Computed values

At the MS-B86bl level, MgRbSb [P4/nmm] shows a calculated band gap of 1.4 eV.